First-principles data

With DFT-PBEsol, we obtain for a (010)-oriented monoclinic KAuCdS2 surface [P2/c, monoclinic] (21.4 Å slab) a surface energy σ of 0.47 J m⁻².
Calculations on the (100) surface of Ni8Cu3 [C2/m] (11.3 Å film) with DFT-HSE06 (remark: doubtful: it includes the strain energy of another functional's geometry) yield a surface energy σ of 1.32 J m⁻².
With PET-OMAD-S (machine-learned potential), we obtain for the (110) surface of MoPt4 [I4/mmm] (7.7 Å film) a surface energy σ of 2.33 J m⁻².
With HSEsol, we obtain for a (100)-oriented orthorhombic V2Ni3 surface [Cmcm, orthorhombic] (19.0 Å slab) (remark: doubtful: it includes the strain energy of another functional's geometry) a surface energy σ of 2.48 J m⁻².
Calculations on a (110)-oriented tetragonal Ti2MoSb surface [P4/mmm, tetragonal] (12.0 Å slab) with PET-OMat-S (machine-learned potential) yield a surface energy σ of 1.21 J m⁻².
With HSEsol, we obtain for a (010)-oriented orthorhombic MnBiSe2Br surface [Pnma, orthorhombic] (8.0 Å slab) (remark: not the ground state; doubtful: it includes the strain energy of another functional's geometry) a surface energy σ of 0.38 J m⁻².
Calculations on a (100)-oriented tetragonal Y2Sb surface [P4/nmm, tetragonal] (6.6 Å slab) with DFT (LDA) (remark: doubtful: it includes the strain energy of another functional's geometry) yield a surface energy σ of 1.23 J m⁻².
With DFT-PBEsol, we obtain for a (110)-oriented cubic CrFeSi surface [F-43m, cubic] (5.6 Å slab) a surface energy σ of 2.98 J m⁻².
Calculations on a (100)-oriented triclinic SnHgS2 surface [P-1, triclinic] (7.5 Å slab) with DFT-PBEsol yield a surface energy σ of 0.26 J m⁻².
Calculations on a (100)-oriented tetragonal AgCd2GaS4 surface [I-42m, tetragonal] (11.5 Å slab) with DFT-r2SCAN yield a surface energy σ of 0.69 J m⁻².
With DFT-PBEsol, we obtain for a (11-20)-oriented trigonal CsMnBiCl6 surface [P312, trigonal] (3.4 Å slab) a surface energy σ of 0.17 J m⁻².
With DFT-HSE06, we obtain for the (100) surface of Ir2CuO6 [P42/mnm] (4.5 Å film) (remark: doubtful: it includes the strain energy of another functional's geometry) a surface energy σ of 1.45 J m⁻².
Calculations on a (110)-oriented orthorhombic Ag2CdSiSe2Te2 surface [Fmm2, orthorhombic] (12.1 Å slab) with DFT-PBEsol (remark: doubtful: the cells may differ in a second way, such as a distortion that only some of them made, so their differences needn't come from the stated change) yield a surface energy σ of 0.44 J m⁻².
Calculations on a (100)-oriented tetragonal CsNaHgTe2 surface [I-4m2, tetragonal] (11.9 Å slab) with DFT (LDA) (remark: doubtful: it includes the strain energy of another functional's geometry) yield a surface energy σ of 0.31 J m⁻².
With PET-OMat-S (machine-learned potential), we obtain for a (100)-oriented tetragonal NdRh2B2C surface [I4/mmm, tetragonal] (5.7 Å slab) a surface energy σ of 1.75 J m⁻².
Calculations on a (100)-oriented tetragonal BaZrIr surface [P4/nmm, tetragonal] (7.0 Å slab) with DFT (LDA) (remark: doubtful: it includes the strain energy of another functional's geometry) yield a surface energy σ of 1.24 J m⁻².
With DFT-HSE06, we obtain for a (11-20)-oriented hexagonal Ta4AuC2As surface [P-6m2, hexagonal] (4.8 Å slab) (remark: doubtful: it includes the strain energy of another functional's geometry) a surface energy σ of 2.51 J m⁻².
Calculations on the (110) surface of WMoGe2Si2 [P4/mmm] (6.9 Å film) with HSE12s+SOC (remark: doubtful: it includes the strain energy of another functional's geometry) yield a surface energy σ of 2.32 J m⁻².
Calculations on a (10-10)-oriented trigonal CrFe3Sb4 surface [P-3m1, trigonal] (10.2 Å slab) with HSEsol (remark: doubtful: it includes the strain energy of another functional's geometry) yield a surface energy σ of 0.60 J m⁻².
Calculations on a (11-20)-oriented rhombohedral Pb2TaRuO6 surface [R-3, rhombohedral] (11.3 Å slab) with r2SCAN+rVV10 (remark: doubtful: it includes the strain energy of another functional's geometry) yield a surface energy σ of 1.48 J m⁻².
With PET-MAD-S 1.6 (machine-learned potential), we obtain for the (010) surface of CuPdBiSe3 [P212121] (11.9 Å film) a surface energy σ of 0.55 J m⁻².
Calculations on a (110)-oriented tetragonal HfZrMoZn surface [P4mm, tetragonal] (11.9 Å slab) with r2SCAN-L (remark: doubtful: it includes the strain energy of another functional's geometry) yield a surface energy σ of 1.88 J m⁻².
With r2SCAN+rVV10, we obtain for a (101)-oriented tetragonal Ta4PtNi surface [P4/mcc, tetragonal] (7.8 Å slab) a surface energy σ of 3.08 J m⁻².
With PET-MAD-S 1.6 (machine-learned potential), we obtain for a (100)-oriented monoclinic Mg3Hf2TaN6 surface [C2/m, monoclinic] (13.3 Å slab) a surface energy σ of 1.35 J m⁻².
With PET-OMat-S (machine-learned potential), we obtain for a (100)-oriented tetragonal BaAgCuSb2 surface [P4/nmm, tetragonal] (7.1 Å slab) a surface energy σ of 0.49 J m⁻².
With HSE12, we obtain for a (101)-oriented tetragonal SrGaAlSe4 surface [P4/nbm, tetragonal] (9.6 Å slab) (remark: doubtful: it includes the strain energy of another functional's geometry) a surface energy σ of 0.57 J m⁻².
With DFT-r2SCAN, we obtain for the (001) surface of Ti3CoSi2 [Pnnm] (11.2 Å film) a surface energy σ of 2.54 J m⁻².
Calculations on a (110)-oriented orthorhombic Ni5Si2 surface [Cccm, orthorhombic] (10.0 Å slab) with DFT-r2SCAN yield a surface energy σ of 1.95 J m⁻².
Calculations on a (10-10)-oriented trigonal Zn6Se5Te surface [P31m, trigonal] (6.0 Å slab) with DFT-r2SCAN yield a surface energy σ of 0.39 J m⁻².
With HISS+SOC, we obtain for a (010)-oriented orthorhombic MgTe2 surface [Pnnm, orthorhombic] (14.1 Å slab) (remark: doubtful: it includes the strain energy of another functional's geometry) a surface energy σ of 0.31 J m⁻².
Calculations on a (001)-oriented monoclinic Ag6Al surface [C2/m, monoclinic] (12.6 Å slab) with DFT-r2SCAN yield a surface energy σ of 1.11 J m⁻².
Calculations on a (110)-oriented orthorhombic BaScAgS2Se surface [Cmcm, orthorhombic] (7.7 Å slab) with r2SCAN+rVV10 yield a surface energy σ of 0.61 J m⁻².